First-principles data

wurtzite AlN doped with 8.33% B on the cation sites, ε = +2% (biaxial), (0001) film, Al44B4N48 SQS supercell, collective wurtzite-to-wurtzite inversion via the layered-hexagonal geometry by PBEsol (remark: not checked against measurements) -> switching barrier 261.6 meV per formula unit, energy of the reversed state relative to the start, with the dopants left in place 0.1 meV per formula unit
CH2CH2OH adsorbed on the Co(0001) surface by RPBE//rev-vdW-DF2 (remark: the same calculation in rev-vdW-DF2 missed its lab check) -> formation energy (against CH4(g), H2O(g) and H2(g)) 2.95 eV
bare ruthenium(0001), reaction [C4H7O2]* + Ru(EtCp)2 → EtCp* + [C4H7O2]Ru(EtCp)* (Ru(EtCp)2 = bis(ethylcyclopentadienyl)ruthenium) at a full inhibitor layer of butanoic acid (bound by nPrCOOH → C4H7O2* + ½ H2; 6.3 per nm²), less one molecule per cell,, A = 1.57 nm², P = 10 Pa by transition-state theory on rev-vdW-DF2//r2SCAN+rVV10 (remark: not checked against measurements; from a constrained structure, not a true saddle; with estimated vibrations) -> log10 of the rate constant of the reaction from the adsorbed state in s⁻¹ (250 °C) -59.8
the Σ3 (112)[1-10] symmetric tilt grain boundary in rock-salt TiN by r2SCAN -> shortest N-N distance 2.40 Å, shortest N-Ti distance 1.99 Å, shortest Ti-Ti distance 2.50 Å
α-quartz silica in P3_221, Ag_Si defect, most stable geometry for each charge state by HSE06 (remark: the supercell may bias an open shell's anisotropy; a doubtful electronic state; depends on the cell's size; it may have changed its form; not checked against measurements) -> transition level above the valence band top at -2% biaxial strain in the (001) plane (0/-1) 2.150 eV
gas-phase electron-impact dissociative ionization ZnH(SiH3) + e⁻ → H⁺ + Zn(SiH3) + 2e⁻ by r2SCAN-D4//ωB97X-D3(BJ) (remark: not checked against measurements) -> thermochemical threshold energy at 0 K 16.77 eV
gas-phase reaction CH2C(OH)CHCO → CH2CCCO + H2O by PBE0-D3(BJ) (remark: the same calculation in ωB97M-V missed its lab check on main-group barriers) -> activation enthalpy at 298 K (one step) 253.2 kJ/mol, activation entropy at 298 K and 1 bar (one step) 6 J/(mol K)
the aqueous cleavage of the Si-O bond of Si(C2H5)(OH)2-OSiH3 (a cluster model of a low-k film or a silane's monolayer) by HF with H3O⁺, 3 further explicit waters, etchant at 1 mol/L, its parts already together, associative path by B3LYP-D4/C-PCM (remark: this method missed its lab check) -> Gibbs energy rise at 25 °C (between the two points that set ωB97M-V's barrier) 68.0 kJ/mol
wurtzite ZnO doped with 75% Mg on the cation sites, 0 GPa, Mg36Zn12O48 quasirandom supercell, single configuration, one polar domain by r2SCAN+rVV10 (remark: not checked against measurements) -> piezoelectric constant e33 1.74 C/m², piezoelectric constant e31 -0.69 C/m², piezoelectric constant e15 -0.42 C/m², piezoelectric constant e31,f of a clamped film -1.86 C/m²
Σ37 (610)[001] symmetric tilt grain boundary in fcc Rh by r2SCAN -> shortest Rh-Rh distance 2.30 Å
the gas-phase reaction HfCp(OH)3 → HfCp(OH)2 + OH by CCSD(T)//PBE0-D3(BJ) (remark: not checked against measurements) -> bond dissociation enthalpy at 298 K 517.6 kJ/mol
*CNH → *CN + *H on the Al/Ir-terminated IrAl(110) facet by rev-vdW-DF2 (remark: not checked against measurements) -> reaction energy (each species adsorbed separately) 0.04 eV
bare molybdenum(110), reaction MoO2Cl2 → MoOCl2* + O* at a full inhibitor layer of methanesulfonic acid (bound by MeSO3H → CH3SO3* + ½ H2; 5.9 per nm²), A = 1.54 nm², P = 10 Pa by transition-state theory on optB88-vdW//r2SCAN+rVV10 (remark: not checked against measurements; an inhibitor lifts off the surface, over an unknown barrier; from a constrained structure, not a true saddle; includes a rearrangement of the surface; the inhibitors move aside, over an unknown barrier; the product can fall back, so it assumes a further step that takes 1 s; the top may be a constrained point on the way into the layer; with estimated vibrations) -> log10 of the net rate per site in s⁻¹, ignoring competing reactions (250 °C) -11.1, log10 of the net rate per site in s⁻¹, ignoring competing reactions (400 °C) -11.9, log10 of the net rate per site in s⁻¹, ignoring competing reactions (550 °C) -12.3
amorphous In-Ga-Zn oxide (In:Ga:Zn = 2:1:3), O atom (bonded to 1 Ga and 3 Zn at 1.86 to 2.14 Å), defect-free, quenched sample 1 by r2SCAN (remark: such values missed their lab check; a learned potential made the glass) -> quadrupole coupling C_Q of ¹⁷O -3.37 MHz, field-gradient asymmetry η 0.75
organosilicate glass (SiCOH) with one methyl group to each Si (modelled as Si22C22O33H66), one Xe atom, at one cell's lowest site, centred 1.97 Å from the nearest atom of the undisturbed glass, closest contact Xe to H 3.03 Å, at rest by r2SCAN+rVV10 (remark: the glass is a bond-switching model) -> harmonic wavenumber of the guest with the glass held still (highest mode) 50 cm-1, harmonic wavenumber of the guest with the glass held still (2nd highest mode) 40 cm-1, harmonic wavenumber of the guest with the glass held still (3rd highest mode) 30 cm-1
bcc W(110) surface with one Al adatom per surface cell, simulation cell covering 114 Å² of surface by PBEsol+SOC + Boltzmann transport (remark: the same calculation in r2SCAN missed its lab check) -> diffuseness 1 - p of electron scattering (share of drift momentum lost, 0 if specular) 0.365, added resistivity times thickness per surface of a thick film (averaged over current directions) 5.76 μΩ cm nm, added resistivity times thickness per surface of a thick film (current along [001]) 6.74 μΩ cm nm, added resistivity times thickness per surface of a thick film (current along [1-10]) 4.78 μΩ cm nm, diffuse-scattering cross-section per defect 33.9 Å², rise in resistivity times thickness over the clean surface's, scaled to one defect per nm² 5.34 μΩ cm nm